Crystal	Space group	Case	Functional	Remark	Result
Cs4HBr3	Cmmm	Te substitutional on Br (site 1 of 2), doped with 16.7% tellurium	PBEsol	-	total spin moment per cell 1 μ_B; largest atomic spin magnetic moment 0.549 μ_B
TiPtPd2	P4/mmm	-	optB88-vdW	doubtful: the average over energy may be far from the value at the Fermi level itself, and can even change the other way	D(E) averaged from about 0.4 eV below to about 0.4 eV above E_F 0.700 states/eV per atom
CaAu2AgAl2	P-3m1	(11-20)-oriented surface, 4.4 Å thick film	HSE06	-	work function Φ 4.0 eV
Mo3Ni2N	P4132	neutral Mo vacancy, 24-atom cell	HISS	-	D(E) averaged from about 0.4 eV below to about 0.4 eV above E_F 0.486 states/eV per atom
Pb5Sn2Se7	Immm	neutral Sn on the Se site (site 4 of 4), 28-atom cell, μ_i = μ_i(pure element)	LDA	doubtful: it includes the strain energy of another functional's geometry	ΔE_f 2.3 eV
MgPb2SnSe4	P-1	-	HSE06	-	length of lattice vector a 4.209 Å; length of lattice vector b 7.337 Å; lattice parameter c 7.337 Å
YVGe	P4/nmm	-	LDA	-	D(E) averaged from about 0.2 eV below to about 0.2 eV above E_F 1.219 states/eV per atom; largest atomic spin magnetic moment 0.000 μ_B
Ni5Al	Pmmn	(010)-oriented surface, 11.1 Å thick film	PBEsol	-	work function Φ 4.6 eV